DFT-HSE06 gives stannite Cu₂HgGeS₄(100) surface (5.5 Å film) an electron affinity χ of 4.60 eV.
HISS predicts that U₂SbN₂(101) surface in No. 139 (7.3 Å film) (remark: doubtful) has an electron affinity χ of 2.01 eV.
HISS predicts that IrAlF₆(10-10) surface in No. 148 (7.1 Å film) has an electron affinity χ of 5.68 eV.
DFT-HSE06 predicts that SrOsO₃(001) surface in No. 12 (8.2 Å film) has an electron affinity χ of 4.16 eV.
DFT (LDA) predicts that the (110) surface of Cs2Ga2As2O in C2/m (11.4 Å film) has an electron affinity χ of 1.97 eV.
SOGGA gives the (100) surface of Ga5PAs2Sb2 in I-4m2 (8.2 Å film) an electron affinity χ of 4.08 eV.
BEEF-vdW predicts that the point defect V_O× (next to 1 Ni and 2 Pt) in a sheet of Pt₃NiO₈ (36-atom cell) has an electron affinity χ of 6.90 eV.
DFT-HSE06 predicts that SrAgBi(11-20) surface in No. 166 (10.0 Å film) (remark: doubtful) has an electron affinity χ of 3.42 eV.
mBEEF predicts that ordered CdS₀.₂Se₀.₄Te₀.₄(010) surface in No. 8 (8.8 Å film) has an electron affinity χ of 4.11 eV.
mBEEF gives the (11-20) surface of AgAuAl2O4 in P-6m2 (5.8 Å film) an electron affinity χ of 3.85 eV.
DFT-HSE06 gives the (110) surface of KNaPdSe2 in Cmc21 (10.7 Å film) an electron affinity χ of 3.56 eV.
HSE03 gives the (010) surface of YScN2 in C2/m (5.0 Å film) an electron affinity χ of 2.57 eV.
DFT-HSE06 predicts that the (100) surface of BeZn4S5 in I-4m2 (7.4 Å film) has an electron affinity χ of 2.84 eV.
rMS-RPBEl gives Ag₂HgGeS₃Se(010) surface in No. 8 (11.9 Å film) an electron affinity χ of 4.75 eV.
HISS predicts that the point defect K_Li in a sheet of Li₂PdI₆ (1 in 8) has an electron affinity χ of 5.37 eV.
r²SCAN-L gives a nanosheet of SrMg₂I₆ an electron affinity χ of 2.62 eV.
DFT (LDA) predicts that the (110) surface of chalcopyrite AgGaS2 in I-42d (8.0 Å film) has an electron affinity χ of 4.51 eV.
HISS gives the (11-20) surface of MgCdZn2Te4 in P3m1 (11.0 Å film) an electron affinity χ of 3.18 eV.
DFT-HSE06 predicts that Ag₂CuPS₄(100) surface in No. 82 (8.3 Å film) has an electron affinity χ of 3.76 eV.
DFT-r2SCAN predicts that the point defect V_Mn× in a sheet of TiMn₂S₆ (27-atom cell) has an electron affinity χ of 5.74 eV.
DFT (LDA) gives IrSbTe(001) surface in No. 198 (12.8 Å film) an electron affinity χ of 4.68 eV.
vdW-DF predicts that the point defect I_Se (2-fold site) in a sheet of GaSe₂ (1 in 48) has an electron affinity χ of 4.35 eV.
SG4 predicts that a sheet of BiSbSeTe2 in Cm (2 layers) (remark: doubtful) has an electron affinity χ of 4.47 eV.
DFT-PBEsol predicts that Rb₂Cu₂ZrS₄(010) surface in No. 12 (7.6 Å film) has an electron affinity χ of 2.68 eV.
DFT-PBEsol gives the (101) surface of RaFAt in P4/nmm (8.3 Å film) an electron affinity χ of 1.50 eV.
DFT-r2SCAN predicts that Ag₂HgGeSSe₃(010) surface in No. 8 (8.3 Å film) has an electron affinity χ of 4.43 eV.
DFT-r2SCAN predicts that YAgS₂(110) surface in No. 12 (11.5 Å film) has an electron affinity χ of 3.05 eV.
DFT (LDA) gives ordered BaSn₀.₅Ge₀.₅(010) surface in No. 38 (5.2 Å film) an electron affinity χ of 1.15 eV.
r²SCAN+rVV10 predicts that a (010) slab of sodium peroxide (NaO) in No. 71 (9.7 Å film) has an electron affinity χ of 2.05 eV.
HSE12 gives NaHgSe(010) surface in No. 12 (5.4 Å film) an electron affinity χ of 2.40 eV.
HISS predicts that a (110) slab of magnesium metagermanate (MgGeO₃) (about 8 Å thick, with S for the outermost O) has an electron affinity χ of 4.71 eV.
DFT-PBEsol gives a (100) film of TlHBr2 (about 7 Å thick (on the ordered crystal's own axes)) an electron affinity χ of 3.35 eV.